Computed values

Calculations on MgCsSbF₆ (space group F4̄3m) with HSE06 yield a net spin moment of 0.00 Bohr magnetons per atom.

Calculations on Ti₂CrO₅ (space group P1̄) with r2SCAN+U yield a net spin moment of 0.00 Bohr magnetons per atom.

Calculations on TcKAs (space group P4/nmm) with r2SCAN yield a net spin moment of 0.27 Bohr magnetons per atom.

With r2SCAN+U, we obtain for V₂Ag₃F₁₄ (space group R3̄m) (remark: the magnetic order is undecided) a net spin moment of 0.05 Bohr magnetons per atom.

With r2SCAN+U, we obtain for CrVP₂O₈F₂ (space group P1̄) (remark: the magnetic order is undecided) a net spin moment of 0.21 Bohr magnetons per atom.

Calculations on LuYCl6 (space group Amm2) with r2SCAN yield a net spin moment of 0.00 Bohr magnetons per atom.

With r2SCAN, we obtain for K2Li3FeO4 (space group P21/c) a net spin moment of 0.00 Bohr magnetons per atom.

Calculations on Cu₂BiTlO₄ (space group Imm2) with r2SCAN yield a net spin moment of 0.00 Bohr magnetons per atom.